Relaxed structures from a DFT study of O on P's site at the In core of the 90° Shockley partial in InP (F-43m)

They can include metastable forms and reference structures, such as a clean host or a free molecule. Learned potentials proposed many of the starting structures, and made any amorphous part.

The defect in the dipole's cell (In288OP287, charge +3), relaxed in r2SCAN:
576
Lattice="20.4103 -20.5032 0.021 22.9027 20.5032 -0.0398 0 0 16.707" pbc="T T T"
P 21.23 -17.514 0.017
In 23.622 -16.65 0.027
P 16.286 -14.093 0.018
P 23.516 -14.092 0.016
In 18.704 -13.237 0.016
In 25.897 -13.199 0.013
P 11.413 -10.683 0.031
P 18.675 -10.669 0.009
P 25.877 -10.65 0.007
In 13.84 -9.831 0.008
In 21.093 -9.824 0.007
In 28.275 -9.803 0.004
P 21.136 -7.259 0
P 28.302 -7.253 0.007
In 8.937 -6.39 0.016
In 16.319 -6.405 0.004
In 23.549 -6.397 0.001
In 30.704 -6.423 0.026
P 30.781 -3.859 0.013
P 37.698 -3.914 0.006
P 8.834 -3.828 0.019
In 3.964 -2.976 0.02
In 18.928 -2.957 0.018
P 19.252 -0.415 0.041
In 1.129 0.436 0.016
In 21.699 0.46 0.004
P 36.886 2.937 0.001
P 7.953 2.987 -0.009
P 22.064 2.998 -0.009
P 15.044 3.068 -0.002
In 24.49 3.874 -0.011
In 39.302 3.85 -0.019
P 24.595 6.426 -0.003
P 31.879 6.354 0.045
P 17.448 6.486 0
In 34.306 7.233 0
In 19.846 7.312 -0.005
In 27.019 7.267 0.004
P 12.653 9.81 -0.011
P 27.048 9.827 0
P 19.846 9.856 0.006
In 15.045 10.654 0.035
In 22.244 10.711 -0.005
In 29.467 10.674 0.014
P 29.431 13.24 -0.007
P 22.187 13.265 -0.009
In 17.396 14.044 0.001
In 24.59 14.113 -0.013
P 24.46 16.669 -0.028
In 19.646 17.505 -0.023
P 3.564 -0.434 0.085
In 8.225 0.423 0.077
In 31.865 3.774 0.117
P 15.008 13.196 0.092
In 33.186 -3.079 0.293
In 14.73 0.537 0.42
P 33.935 -0.608 0.907
In 12.131 0.57 1.544
P 36.008 -0.62 1.749
P 12.618 -3.806 1.94
In 12.621 -6.405 2.043
P 30.036 -0.495 2.008
P 22.933 -0.426 2.041
In 25.382 0.455 1.986
P 11.481 3.022 2.021
In 13.821 3.983 2.02
In 9.064 7.299 2.037
P 17.638 -17.502 2.101
In 20.046 -16.642 2.109
P 19.918 -14.086 2.103
P 27.094 -14.066 2.084
In 15.031 -13.28 2.108
In 22.323 -13.236 2.104
P 15.036 -10.696 2.104
P 22.287 -10.677 2.095
P 29.451 -10.668 2.084
In 31.859 -9.883 2.091
In 10.198 -9.807 2.124
In 17.46 -9.835 2.099
In 24.686 -9.816 2.096
P 17.516 -7.254 2.095
P 24.719 -7.26 2.089
P 31.846 -7.349 2.097
P 10.189 -7.218 2.111
In 19.95 -6.416 2.091
In 27.119 -6.414 2.09
P 20.102 -3.851 2.087
P 27.219 -3.856 2.078
P 5.226 -3.818 2.118
In 15.108 -3.28 2.053
In 36.516 -3.132 2.109
In 22.533 -2.968 2.078
In 29.619 -3.036 2.097
In 7.64 -2.926 2.147
In 18.085 0.536 2.097
In 40.871 0.453 2.054
P 4.409 2.981 2.087
P 25.701 2.998 2.065
P 18.506 3.051 2.074
In 35.547 3.713 2.087
In 28.161 3.824 2.077
In 6.77 3.892 2.055
In 20.917 3.888 2.079
P 35.508 6.311 2.077
P 21.009 6.437 2.086
P 28.235 6.39 2.087
P 13.855 6.501 2.08
In 30.671 7.224 2.139
In 16.257 7.304 2.09
In 23.414 7.299 2.087
P 16.251 9.839 2.118
P 30.69 9.805 2.104
P 23.439 9.854 2.087
In 18.645 10.689 2.096
In 25.85 10.704 2.088
P 18.591 13.236 2.099
P 25.812 13.265 2.079
In 20.978 14.103 2.083
In 28.225 14.123 2.086
P 20.847 16.657 2.067
In 23.234 17.522 2.061
P 22.875 20.07 2.068
In 34.226 -6.524 2.228
O 16.025 0.013 2.163
In 4.802 0.439 2.154
P 7.269 -0.385 2.278
P 33.032 2.883 2.256
P 34.165 -3.989 2.417
In 32.344 0.416 2.652
P 12.491 -0.492 3.877
In 14.891 0.423 3.954
In 28.818 0.43 4.043
In 37.094 0.43 4
In 18.913 -2.955 4.149
In 11.609 -2.924 4.131
P 19.301 -0.416 4.129
P 26.425 -0.433 4.13
P 39.579 -0.428 4.068
In 21.767 0.459 4.128
P 14.977 2.983 4.075
In 39.298 3.837 4.141
In 10.285 3.962 4.094
P 10.269 6.493 4.12
In 19.645 17.536 4.143
P 21.247 -17.512 4.196
In 23.643 -16.653 4.199
P 16.281 -14.105 4.19
P 23.515 -14.101 4.192
In 18.699 -13.245 4.189
In 25.906 -13.244 4.183
P 11.416 -10.692 4.205
P 18.676 -10.679 4.184
P 25.858 -10.694 4.182
In 28.251 -9.861 4.176
In 13.83 -9.796 4.185
In 21.092 -9.83 4.184
P 21.138 -7.268 4.178
P 28.248 -7.323 4.179
P 13.85 -7.199 4.165
In 30.661 -6.586 4.193
In 16.298 -6.389 4.169
In 23.547 -6.401 4.176
In 9.018 -6.265 4.208
P 30.637 -4.064 4.171
P 37.709 -3.889 4.211
P 16.413 -3.769 4.164
P 23.679 -3.843 4.17
P 9.059 -3.649 4.206
In 3.95 -2.984 4.198
In 26.089 -2.98 4.165
P 3.596 -0.435 4.218
In 1.173 0.442 4.177
P 29.351 2.947 4.188
P 22.075 3.003 4.163
P 36.857 2.973 4.157
P 7.92 3.078 4.157
In 17.346 3.904 4.155
In 24.505 3.868 4.156
P 17.42 6.442 4.182
P 24.612 6.428 4.169
In 34.309 7.22 4.173
In 12.659 7.316 4.162
In 19.823 7.287 4.174
In 27.035 7.283 4.172
P 12.647 9.845 4.178
P 19.836 9.834 4.181
P 27.076 9.852 4.172
In 15.054 10.641 4.214
In 22.233 10.699 4.176
In 29.497 10.723 4.185
P 22.182 13.253 4.171
P 29.502 13.309 4.169
In 17.399 14.061 4.194
In 24.584 14.106 4.166
P 24.452 16.661 4.153
In 31.85 3.767 4.34
P 31.876 6.347 4.251
P 15.029 13.174 4.27
In 8.419 0.566 4.388
In 32.922 -3.116 4.495
P 32.242 -0.628 5.133
In 10.975 0.622 5.603
P 30.162 -0.63 5.953
P 36.126 -0.495 6.144
In 13.814 3.89 6.133
P 20.081 -3.832 6.242
In 29.58 -3.125 6.245
P 15.808 -0.46 6.189
P 22.894 -0.42 6.239
In 40.835 0.439 6.16
In 25.324 0.467 6.239
P 11.446 3.067 6.171
In 28.125 3.856 6.248
P 13.852 6.429 6.227
In 9.071 7.292 6.221
P 20.844 16.666 6.234
In 23.232 17.532 6.238
P 22.874 20.082 6.21
P 17.615 -17.512 6.273
In 20.032 -16.655 6.28
P 19.908 -14.096 6.28
P 27.098 -14.065 6.282
In 15.075 -13.233 6.279
In 22.315 -13.245 6.279
P 15.053 -10.661 6.268
P 22.279 -10.686 6.275
P 29.455 -10.671 6.266
In 31.858 -9.866 6.295
In 10.211 -9.789 6.293
In 17.474 -9.81 6.266
In 24.678 -9.826 6.267
P 24.705 -7.272 6.268
P 31.846 -7.33 6.306
P 10.224 -7.195 6.289
P 17.518 -7.234 6.254
In 19.95 -6.397 6.258
In 27.108 -6.444 6.269
In 12.657 -6.338 6.282
P 27.184 -3.891 6.265
P 5.218 -3.839 6.276
P 12.724 -3.741 6.298
In 15.213 -2.984 6.304
In 22.518 -2.964 6.252
In 36.508 -3.041 6.283
In 7.626 -2.941 6.278
In 4.709 0.44 6.331
In 18.262 0.453 6.265
P 4.415 2.99 6.272
P 18.483 3.002 6.25
P 25.678 3.008 6.255
In 35.643 3.839 6.287
In 6.782 3.893 6.261
In 20.902 3.871 6.252
P 21.001 6.422 6.261
P 28.228 6.416 6.269
P 35.559 6.4 6.264
In 16.237 7.289 6.266
In 23.411 7.285 6.257
In 30.661 7.259 6.315
P 16.245 9.825 6.302
P 23.436 9.841 6.262
P 30.696 9.835 6.28
In 18.642 10.672 6.269
In 25.848 10.692 6.261
P 18.598 13.218 6.272
P 25.808 13.252 6.253
In 20.979 14.109 6.256
In 28.22 14.107 6.253
In 34.236 -6.515 6.373
P 7.116 -0.428 6.362
P 33.22 2.941 6.438
P 34.189 -3.974 6.491
In 33.843 0.465 6.826
P 10.888 -0.357 8.123
In 29.113 0.438 8.192
In 37.366 0.406 8.178
P 13.888 -7.245 8.343
P 16.472 -3.841 8.348
P 23.678 -3.829 8.343
In 18.926 -2.988 8.35
In 26.092 -2.954 8.344
In 11.297 -2.91 8.317
P 26.613 -0.425 8.254
P 39.758 -0.445 8.291
In 21.767 0.457 8.341
In 15.089 0.688 8.288
P 7.957 2.988 8.341
P 22.067 3.001 8.343
P 29.385 2.978 8.315
P 14.927 3.157 8.316
In 10.284 3.936 8.255
In 17.379 3.926 8.341
In 24.493 3.879 8.343
In 39.301 3.852 8.335
P 10.266 6.465 8.31
In 12.668 7.258 8.322
P 12.658 9.793 8.343
In 22.237 10.704 8.35
P 22.186 13.26 8.345
P 29.451 13.258 8.349
In 24.591 14.112 8.341
P 24.468 16.67 8.324
In 19.644 17.503 8.33
P 21.242 -17.511 8.368
In 23.636 -16.648 8.374
P 16.286 -14.091 8.372
P 23.52 -14.091 8.367
In 18.703 -13.231 8.369
In 25.901 -13.197 8.354
P 11.414 -10.679 8.386
P 18.672 -10.663 8.361
P 25.877 -10.649 8.357
In 13.839 -9.823 8.364
In 21.089 -9.817 8.36
In 28.278 -9.809 8.351
P 21.129 -7.252 8.353
P 28.301 -7.257 8.359
In 8.96 -6.366 8.38
In 16.323 -6.41 8.359
In 23.543 -6.393 8.354
In 30.703 -6.425 8.383
P 30.779 -3.86 8.369
P 37.696 -3.917 8.36
P 8.881 -3.794 8.381
In 3.974 -2.974 8.372
P 3.583 -0.431 8.429
P 19.348 -0.449 8.361
In 1.142 0.438 8.365
In 8.338 0.437 8.406
P 36.886 2.938 8.355
P 24.598 6.431 8.352
P 31.88 6.356 8.399
P 17.425 6.456 8.356
In 34.306 7.238 8.355
In 19.832 7.295 8.351
In 27.023 7.274 8.36
P 19.838 9.841 8.361
P 27.056 9.836 8.355
In 15.045 10.65 8.391
In 29.475 10.689 8.37
P 15.007 13.192 8.447
In 17.395 14.041 8.356
In 31.865 3.776 8.472
In 33.183 -3.079 8.648
P 33.931 -0.609 9.262
P 36.004 -0.621 10.103
P 12.729 -3.763 10.322
In 25.383 0.453 10.348
In 11.542 0.648 10.324
P 27.092 -14.053 10.432
P 22.285 -10.672 10.448
P 29.453 -10.665 10.435
In 31.865 -9.894 10.446
In 24.685 -9.814 10.447
P 24.714 -7.258 10.442
In 12.656 -6.352 10.403
In 19.943 -6.407 10.448
In 27.116 -6.415 10.442
P 27.214 -3.856 10.432
P 20.088 -3.842 10.449
In 15.225 -2.979 10.405
In 22.52 -2.967 10.434
P 30.029 -0.493 10.364
P 15.732 -0.43 10.44
P 22.935 -0.426 10.414
In 18.205 0.452 10.438
In 40.869 0.454 10.401
P 4.416 2.983 10.437
P 18.479 2.996 10.429
P 25.702 2.998 10.418
P 11.384 3.139 10.419
In 35.547 3.713 10.441
In 28.162 3.826 10.43
In 6.769 3.91 10.409
In 20.897 3.87 10.429
P 35.509 6.312 10.431
P 20.997 6.422 10.44
P 28.239 6.393 10.441
P 13.839 6.459 10.437
In 9.063 7.304 10.392
In 23.405 7.292 10.44
P 23.436 9.849 10.44
In 25.848 10.704 10.441
P 25.816 13.267 10.432
In 20.975 14.097 10.435
In 28.23 14.13 10.439
P 20.846 16.652 10.418
In 23.232 17.52 10.41
P 22.873 20.069 10.408
P 17.641 -17.501 10.451
In 20.049 -16.638 10.457
P 19.919 -14.082 10.455
In 15.031 -13.278 10.461
In 22.324 -13.231 10.454
P 15.037 -10.694 10.457
In 10.207 -9.787 10.478
In 17.46 -9.828 10.456
P 31.848 -7.358 10.45
P 17.513 -7.253 10.458
P 10.219 -7.195 10.468
P 5.236 -3.809 10.471
In 36.514 -3.132 10.462
In 29.614 -3.035 10.451
In 7.65 -2.914 10.499
In 4.834 0.443 10.49
In 13.792 3.934 10.473
In 30.674 7.231 10.492
In 16.243 7.279 10.454
P 16.243 9.818 10.472
P 30.699 9.814 10.458
In 18.637 10.676 10.451
P 18.587 13.225 10.452
In 34.225 -6.525 10.581
P 7.321 -0.362 10.6
P 33.031 2.883 10.61
P 34.165 -3.99 10.77
In 32.34 0.417 11.006
P 12.371 -0.506 12.395
P 39.582 -0.428 12.418
In 28.812 0.43 12.401
In 37.096 0.431 12.353
P 21.245 -17.511 12.544
In 23.641 -16.652 12.549
P 16.283 -14.104 12.542
P 23.515 -14.1 12.542
In 18.7 -13.241 12.543
In 25.905 -13.241 12.539
P 18.675 -10.674 12.542
P 25.857 -10.692 12.533
In 28.251 -9.862 12.53
In 13.831 -9.793 12.537
In 21.091 -9.825 12.539
P 21.132 -7.261 12.537
P 28.247 -7.323 12.53
P 13.857 -7.202 12.521
In 30.661 -6.587 12.542
In 16.296 -6.367 12.532
In 23.542 -6.399 12.532
P 30.637 -4.065 12.521
P 16.411 -3.786 12.534
P 23.67 -3.839 12.527
In 3.943 -2.981 12.546
In 11.589 -2.989 12.479
In 18.887 -2.969 12.525
In 26.082 -2.981 12.52
P 3.589 -0.433 12.538
P 19.298 -0.428 12.549
P 26.417 -0.433 12.495
In 1.168 0.442 12.514
In 21.756 0.453 12.508
P 29.35 2.947 12.542
P 14.952 3.007 12.52
P 22.07 2.997 12.512
P 36.859 2.973 12.509
P 7.878 3.109 12.528
In 39.3 3.838 12.492
In 17.35 3.877 12.531
In 24.499 3.865 12.506
P 17.413 6.42 12.539
P 24.609 6.425 12.52
P 10.256 6.532 12.496
In 34.309 7.222 12.525
In 12.665 7.297 12.537
In 19.814 7.277 12.53
In 27.032 7.281 12.524
P 12.651 9.831 12.532
P 19.831 9.826 12.534
P 27.074 9.849 12.524
In 22.229 10.694 12.529
In 29.495 10.72 12.537
P 22.179 13.248 12.523
P 29.498 13.304 12.523
In 17.398 14.059 12.546
In 24.581 14.104 12.517
P 24.447 16.659 12.503
In 19.645 17.536 12.494
P 11.418 -10.691 12.557
In 9.013 -6.273 12.559
P 37.709 -3.891 12.562
P 9.039 -3.659 12.568
In 14.719 0.48 12.638
In 10.229 4.016 12.556
P 31.876 6.347 12.604
In 15.054 10.637 12.567
P 15.029 13.17 12.621
In 31.849 3.767 12.693
In 32.922 -3.116 12.847
In 8.377 0.599 12.766
P 32.243 -0.628 13.486
In 10.848 0.613 14.099
P 30.163 -0.631 14.306
P 36.129 -0.495 14.497
In 40.838 0.439 14.51
P 17.614 -17.513 14.625
In 20.031 -16.656 14.631
P 19.909 -14.097 14.633
P 27.088 -14.057 14.644
In 15.076 -13.234 14.632
In 22.316 -13.247 14.632
P 15.055 -10.663 14.62
P 22.28 -10.688 14.627
P 29.452 -10.66 14.626
In 31.857 -9.864 14.644
In 10.21 -9.794 14.644
In 17.474 -9.807 14.627
In 24.679 -9.828 14.622
P 24.706 -7.274 14.619
P 10.223 -7.201 14.641
P 17.518 -7.23 14.614
In 19.949 -6.392 14.623
In 27.109 -6.445 14.622
In 12.658 -6.344 14.631
P 27.184 -3.892 14.616
P 5.194 -3.847 14.627
P 12.734 -3.75 14.646
P 20.074 -3.827 14.619
In 29.581 -3.126 14.597
In 22.511 -2.964 14.614
In 36.51 -3.041 14.635
In 7.592 -2.933 14.633
In 15.216 -2.906 14.633
P 22.872 -0.418 14.624
In 18.127 0.452 14.645
In 25.308 0.465 14.604
P 4.391 2.988 14.63
P 18.494 2.992 14.614
P 25.672 3.005 14.607
P 11.446 3.058 14.556
In 35.644 3.839 14.64
In 6.752 3.902 14.642
In 13.834 3.873 14.63
In 20.903 3.864 14.604
In 28.121 3.853 14.601
P 13.847 6.42 14.609
P 21.002 6.418 14.613
P 28.225 6.412 14.62
P 35.56 6.4 14.615
In 9.062 7.305 14.607
In 16.233 7.284 14.626
In 23.409 7.281 14.608
P 23.433 9.838 14.614
P 30.694 9.83 14.632
In 18.64 10.671 14.623
In 25.845 10.687 14.612
P 18.597 13.218 14.624
P 25.8 13.247 14.604
In 20.978 14.109 14.608
In 28.21 14.1 14.604
P 20.842 16.666 14.586
In 23.23 17.533 14.589
P 22.878 20.084 14.556
P 31.847 -7.328 14.654
In 34.237 -6.514 14.725
P 7.041 -0.429 14.704
In 4.657 0.435 14.673
In 30.659 7.255 14.667
P 16.244 9.822 14.653
P 34.19 -3.973 14.842
P 15.679 -0.382 14.841
P 33.221 2.941 14.79
In 33.846 0.465 15.178
P 10.643 -0.423 16.458
In 29.115 0.438 16.544
In 37.371 0.405 16.531
In 11.227 -2.921 16.584
P 26.617 -0.426 16.606
P 39.764 -0.443 16.645
P 13.887 -7.251 16.695
P 16.457 -3.799 16.7
P 23.686 -3.834 16.696
In 26.097 -2.956 16.696
P 29.383 2.977 16.667
In 10.305 3.904 16.664
In 17.388 3.961 16.689
P 10.266 6.446 16.673
In 12.658 7.278 16.685
